r2SCAN gives Ta₄W₃Rh intermetallic (Pmmm, No. 47) a C44 of 132 GPa, a C55 of 87.2 GPa and a C66 of 92.6 GPa.
r2SCAN gives Ti₂RuCu intermetallic (P4/mmm, No. 123) a volume-specific absorption cross-section σ_abs/V of a small sphere in H₂O (400–700 nm) of 11 μm²/μm³ and a volume-specific absorption cross-section σ_abs/V of a small sphere in H₂O (700–1350 nm) of 5.2 μm²/μm³.